In2Au3Pd [C2/m], (100) surface plane, 11.9 Å thick film by HSE -> density of states within about 0.2 eV of the Fermi level 0.247 states/eV per atom
CoNbTa [Fmmm], (110) surface plane, 8.5 Å thick film by GGA-PBEsol -> density of states within about 0.2 eV of the Fermi level 1.097 states/eV per atom
Al3Ag4 [C2/m], (100) surface plane, 11.0 Å thick film by GGA-PBEsol (remark: doubtful) -> density of states within about 0.2 eV of the Fermi level 0.376 states/eV per atom
Ti4Ru5Sn [P4/mmm], (110) surface, 8.7 Å film by GGA-PBEsol -> density of states within about 0.2 eV of the Fermi level 0.652 states/eV per atom